According to DFT (PBEsol), In diffusion along the Σ9 (221)[1-10] symmetric tilt grain boundary in fcc Cu (remark: the same calculation in r2SCAN missed its lab check) has a segregation energy from its most stable site in bulk Cu (negative if bound) of -0.48 eV.